Simulation summary

Al5P3Sb2 (R3m) | DFT-PBEsol | enthalpy of formation: -0.31 eV atom⁻¹